aminated (001) facet of monoclinic HfO2 with bridge sites occupied by NH2 at 3.8 groups/nm² and OH at 3.8 groups/nm², reaction C4H9S* → C4H8 + S* + H* at a full inhibitor layer of butanethiol (bound by BuSH + NH2* → C4H9S* + NH3; 3.8 per nm²), 1.06 nm² of surface per supercell by r2SCAN+rVV10 (remark: other bonds change too; the slab has a lower form) → interatomic distance across the newly formed H–O bond in the relaxed product 0.99 Å
TiN(111) with θ(O) = 1 at the next N sites and θ(H) = 1/3 on top of the O, reaction O-H* + WCl5 → O-WCl4* + HCl, at a gas pressure of 10 Pa, in a 0.93 nm² simulation cell by transition-state theory on r2SCAN+rVV10 (remark: this method missed its lab check on sticking probabilities; a lower path may exist; crowded by its periodic images; includes a surface proton's move; other bonds change too; the adsorbed molecule is an ion) → Arrhenius activation energy referenced to the adsorbed state at 250 °C 1.08 eV, log10 of the prefactor of the reaction from the adsorbed state in s⁻¹ at 250 °C 13.6, decadic logarithm of the rate coefficient in s⁻¹ for reaction out of the adsorbed state at 250 °C 3.2
amorphous SiO2 with 4.1 OH per nm², carrying the product of O-H* + Ru(cymene)(chd) → O-Ru(cymene)(chd·H)*, reaction Ru(cymene)(chd·H)* + H2 → RuH(cymene)(chd·H)* + H* (with that H on an atom that held the fragment), 1.45 nm² cell by ωB97M-V//r2SCAN+rVV10 (remark: not checked against measurements; a lower path may exist; one patch of a glass that a learned potential made; the precursor's own reaction is doubtful; the slab has a lower form) → transition-state energy relative to the adsorbed state 1.19 eV, TS energy relative to separated reactants 1.00 eV
bare W(110), reaction Hf(NMe2)4 → Hf(NMe2)3* + NMe2* (Hf(NMe2)4 = tetrakis(dimethylamido)hafnium) at a full inhibitor layer of diethyl disulfide (bound by Et2S2 → 2 C2H5S*; 2.7 per nm²), 1.48 nm² cell by optB88-vdW//r2SCAN+rVV10 (remark: not checked against measurements; a product has no bond to the surface, and might desorb; includes a rearrangement of the surface; the inhibitors move aside, over an unknown barrier) → reaction energy with the products still adsorbed, referenced to the separated reactants -0.07 eV